DFT results

rhombohedral indium gallium zinc oxide in R3m, Sr_In center, ordered model, q = -1, n_def = 1×10²⁰ cm⁻³, without phonon-carrier scattering by PBEsol (partly with r²SCAN force constants) + T-matrix and Boltzmann transport (remark: the same calculation in r2SCAN missed its lab check on dopants that give free carriers; the defect's scattering is probably a little low; the real, disordered material conducts heat much less well) → avg. phonon-defect scattering rate (ΔIFC only, f = 0.5 THz) 0.0083 ns⁻¹, avg. phonon-defect scattering rate (ΔIFC only, f = 1 THz) 0.12 ns⁻¹, avg. phonon-defect scattering rate (ΔIFC only, f = 1.5 THz) 2.2 ns⁻¹, avg. phonon-defect scattering rate (ΔIFC only, f = 2 THz) 9.2 ns⁻¹, avg. phonon-defect scattering rate (ΔIFC only, f = 3 THz) 23 ns⁻¹, avg. phonon-defect scattering rate (ΔIFC only, f = 4 THz) 26 ns⁻¹